{"formula": "YPt8P2", "sg": "C2/m", "xc": "r²SCAN", "E_f [eV/atom]": -0.71}